Within DFT-HSE06, V_Be in beta-BeO is found to have a (2-/-) defect level above the top of the valence band of 2.40 eV and a (2-/-) defect level below the bottom of the conduction band of 6.74 eV. Within DD-RSH-CAM, Li_Zn in monoclinic Y2ZnO4 (C2/m, monoclinic) (remark: further charges may be stable) is found to have a (-/+) defect level above the top of the valence band of 1.88 eV and a (-/+) defect level below the bottom of the conduction band of 4.14 eV. Within DD-RSH-CAM, Mg_Al in rhombohedral MgAl2Se4 (R-3m, rhombohedral) (remark: further charges may be stable) is found to have a (-/0) defect level above the top of the valence band of 0.63 eV and a (-/0) defect level below the bottom of the conduction band of 2.06 eV. Within DFT-HSE06, V_Ga in rhombohedral ZnInGaO4 (R3m, rhombohedral) (remark: further charges may be stable) is found to have a (+/2+) defect level above the top of the valence band of 0.47 eV, a (+/2+) defect level below the bottom of the conduction band of 2.56 eV, a (0/+) defect level above the top of the valence band of 0.70 eV, a (0/+) defect level below the bottom of the conduction band of 2.32 eV, a (2-/0) defect level above the top of the valence band of 1.40 eV and a (2-/0) defect level below the bottom of the conduction band of 1.63 eV. O vacancy in Mg2GeO4 (Pnma) (site 8d at 0.16 0.52 0.27) was studied in r2SCAN with HSE06 band edges (remark: further charges may be stable), where its (0/2+) defect level above the top of the valence band equals 2.50 eV and its (0/2+) defect level below the bottom of the conduction band equals 2.97 eV. Within DFT-HSE06, Fe_Zn in monoclinic Sr2ZnBiP (P2_1/m, monoclinic) is found to have a (-/0) defect level above the top of the valence band of 0.76 eV and a (-/0) defect level below the bottom of the conduction band of 0.08 eV. Within DFT-HSE06, V_F in tetragonal BaSr2GaO4F (I4/mcm, tetragonal) is found to have a (0/+) defect level above the top of the valence band of 3.64 eV, a (0/+) defect level below the bottom of the conduction band of 2.09 eV, a (-/0) defect level above the top of the valence band of 5.01 eV and a (-/0) defect level below the bottom of the conduction band of 0.73 eV. Within DFT-HSE06, V_Si in 21R-SiC (R3m, rhombohedral) (3a position with (x, y, z) = (0, 0, 0.62)) is found to have a (+/2+) defect level above the top of the valence band of 1.49 eV, a (+/2+) defect level below the bottom of the conduction band of 1.25 eV, a (-/+) defect level above the top of the valence band of 1.98 eV, a (-/+) defect level below the bottom of the conduction band of 0.75 eV, a (2-/-) defect level above the top of the valence band of 2.41 eV and a (2-/-) defect level below the bottom of the conduction band of 0.33 eV. La_i in orthorhombic LaRhO3 (Pnma, orthorhombic) was studied in DFT-HSE06, where its (2+/3+) defect level above the top of the valence band equals 1.60 eV and its (2+/3+) defect level below the bottom of the conduction band equals 0.54 eV. Within DFT-HSE06, Sn_Zn in tetragonal Zn2SnSiP4 (I-4, tetragonal) (2a position with (x, y, z) = (0, 0, 0)) is found to have a (+/2+) defect level above the top of the valence band of 1.55 eV, a (+/2+) defect level below the bottom of the conduction band of 0.40 eV, a (0/+) defect level above the top of the valence band of 1.62 eV and a (0/+) defect level below the bottom of the conduction band of 0.32 eV. Within DFT-r2SCAN, the Be_Al-H_i associate in w-AlN is found to have a (2-/0) defect level above the top of the valence band of 3.81 eV. Within r2SCAN+rVV10 with HSE06 band edges, V_In in orthorhombic SrIn2S4 (Fddd, orthorhombic) (Wyck. 32h, x/a = 0.09, y/b = 0, z/c = 0.95) (remark: further charges may be stable) is found to have a (2+/3+) defect level above the top of the valence band of 0.47 eV, a (2+/3+) defect level below the bottom of the conduction band of 2.75 eV, a (+/2+) defect level above the top of the valence band of 0.58 eV, a (+/2+) defect level below the bottom of the conduction band of 2.64 eV, a (-/+) defect level above the top of the valence band of 1.51 eV and a (-/+) defect level below the bottom of the conduction band of 1.70 eV. Within DFT-HSE06, interstitial H in Hf3O3N2 (Cmcm) (remark: further charges may be stable) is found to have a (-/+) defect level above the top of the valence band of 2.93 eV and a (-/+) defect level below the bottom of the conduction band of 1.65 eV. Within DFT-HSE06, Sm at the Pb position in rhombohedral octalithium plumbate (R-3, #148) (remark: further charges may be stable; 4f levels left out) is found to have a (0/+) defect level above the top of the valence band of 0.55 eV, a (0/+) defect level below the bottom of the conduction band of 3.53 eV, a (-/0) defect level above the top of the valence band of 0.79 eV and a (-/0) defect level below the bottom of the conduction band of 3.30 eV. Within r2SCAN+rVV10 with HSE06 band edges, As_Se in monoclinic Ba2P2Se6 (P2_1/c, monoclinic) (4e site (0.33, 0.52, 0.26)) is found to have a (+/2+) defect level above the top of the valence band of 0.14 eV, a (+/2+) defect level below the bottom of the conduction band of 2.99 eV, a (0/+) defect level above the top of the valence band of 0.68 eV, a (0/+) defect level below the bottom of the conduction band of 2.45 eV, a (-/0) defect level above the top of the valence band of 1.38 eV and a (-/0) defect level below the bottom of the conduction band of 1.75 eV. Within r2SCAN+rVV10 with HSE06 band edges, N_Te in wurtzite ZnTe (P6_3mc, hexagonal) is found to have a (-/0) defect level above the top of the valence band of 0.09 eV and a (-/0) defect level below the bottom of the conduction band of 2.26 eV.